First-principles data

Crystal  Case  Theory  Remark  Result
splitting of GaF$_2$(H$_2$O)-OGa(OH)$_2$(H$_2$O) (Ga$_2$O$_3$ model cluster) at the Ga–O bond by H$_2$O$_2$ (its O–O bond remaining unbroken) under aqueous conditions  microsolvated by 3 extra waters, 1 mol/L etchant, metal binds the entering ligand first  LC-ωPBE-D3(BJ)/SMD//B3LYP-D4  this method missed its lab check; the metal has fewer neighbors than in many solids, so may react far more easily than its film; the metal may hold too few waters; ωB97M-V's barriers on metals are below measured ones; forms with a further bridge, which can be much lower, were left out  Gibbs free energy barrier at 25 °C (largest rise from the reactants or any preceding minimum) 50.2 kJ/mol; log10 of the Eyring rate constant per bond (s⁻¹) at 25 °C and 1 M etchant 4.0
CNC(CH3)(O)NC* dissociation into CH3C(O)NC* and CN* on Rh(111)  -  rev-vdW-DF2  not checked against measurements  reaction energy relative to isolated adsorbed species, without coadsorbate interactions -0.79 eV
silicon-assisted abstraction MoO$_2$Cl$_2$* + Si* → MoO$_2$Cl* + SiCl* on Mo(110) precovered with 10.7 Si per nm²  surface cell area 1.12 nm²  harmonic transition-state theory on optB88-vdW//rev-vdW-DF2  the same calculation in rev-vdW-DF2 missed its lab check on clean surfaces' barriers; an adsorbed state may be short-lived; the surface itself rearranges; may be too fast, as any rise to the separated fragments isn't counted  log10 of the forward rate coefficient in s⁻¹ per surface site at 200 °C, for unit coverages of the reactants 4.1; log10 of the forward rate coefficient in s⁻¹ per surface site at 300 °C, for unit coverages of the reactants 5.6; log10 of the forward rate coefficient in s⁻¹ per surface site at 400 °C, for unit coverages of the reactants 6.7
glassy InGaZnO$_4$  O atom (of a hydroxyl; neighbours Ga at 1.89 Å (which has 5 O), In at 2.09 Å (5 O); H at 1.013 Å; 1.01 Å from the defect) at an O vacancy holding two H (charge +2; as one H on metal and a hydroxyl; the missing O was bonded to 2 In and 1 Zn; nearest metals In at 2.0 Å, In at 2.3 Å, Zn at 2.7 Å, Ga at 3.4 Å and Ga at 3.6 Å)  r²SCAN  such values missed their lab check; a learned potential made the glass; the structure isn't a minimum in HSE06; the sign means little, as η is near 1  electric quadrupole coupling constant C_Q of the O-17 nucleus 3.77 MHz; EFG tensor asymmetry 0.91
gas-phase DEA reaction OsOF + e⁻ → OsO⁻ + F  -  CCSD(T)//ωB97X-D3(BJ)  not checked against measurements; some of this molecule's thresholds have a large triples correction  thermochemical reaction threshold ΔE(0 K) 3.31 eV
a-Al$_2$O$_3$ with a surface OH coverage of 7.2 per nm²  MoO2Cl2 adsorbed on a full inhibitor layer of dichlorodimethylsilane (bound by SiMe2Cl2 + H* → SiC2H6Cl* + HCl; 3.6 per nm²), less one molecule per cell,, 1.11 nm² supercell  HSE06-D3(BJ)//r²SCAN+rVV10  not checked against measurements; one patch of a glass that a learned potential made; the slab has a lower form  energy change on adsorption of the intact molecule (negative if bound) -0.84 eV
gaseous RuH(CO)3  name: tricarbonylhydridoruthenium  PBE0-D3(BJ)//ωB97X-D3(BJ)  not checked against measurements  first vertical ionization energy 9.03 eV; adiabatic ionization energy 7.35 eV; E(neutral) − E(anion) with both at the neutral equilibrium geometry 1.78 eV; adiabatic electron affinity (EA_a) 2.20 eV; E(neutral) − E(anion) at the anion's equilibrium geometry 3.07 eV
gas-phase reaction SiMe3(OH) → SiMe2(OH) + Me  -  r²SCAN-D4//PBE0-D3(BJ)  -  bond dissociation enthalpy, ΔH_298 360.0 kJ/mol
Cl-covered Ru(0001) at a coverage of 7.9 Cl atoms/nm², starting from the clean surface  reaction 1/2 Cl2(g) → Cl(surface), 0.76 nm² surface cell  rev-vdW-DF2//r²SCAN+rVV10  r2SCAN+rVV10 missed its lab check  mean differential reaction energy over the range from zero to this coverage -2.23 eV; mean reaction energy between 5.3 nm⁻² and this coverage -1.54 eV
an isolated pair of neutral Cr and Pt atoms  lowest electronic state found, classical scattering by the repulsive part of the potential, by centre-of-mass energy  scalar-relativistic LDA  not checked against measurements  diffusion cross section at 100 eV 4.08 Å²; diffusion cross section at 300 eV 2.69 Å²; diffusion cross section at 1000 eV 1.56 Å²; diffusion cross section at 3000 eV 0.858 Å²
amorphous In-Zn oxide (In:Zn = 1:3)  Zn atom (bonded to 4 O; 2.62 Å from the defect) at interstitial H (charge -1; as H on metal; nearest metals In at 2.0 Å, In at 2.1 Å, Zn at 2.4 Å, Zn at 2.6 Å and Zn at 2.7 Å)  HSE06 on r²SCAN geometries  such values missed their lab check; a learned potential made the glass; usually not the lowest form at this charge  zinc-67 quadrupolar coupling C_Q 14.8 MHz
fluorine-on-oxygen substitutional defect in amorphous indium-gallium-zinc oxide (In:Ga:Zn molar ratio of 3:1:2)  charge -1, as a fluoride ion, with two electrons trapped near it, with F bonded to Zn at 2.03 Å, In at 2.21 Å, In at 2.50 Å  r²SCAN  a learned potential made the glass; in a larger cell the conduction band may take its electrons  highest harmonic vibrational frequency of the defect atoms (host fixed) 359 cm^-1; net Bader charge of that fluorine atom -0.81 e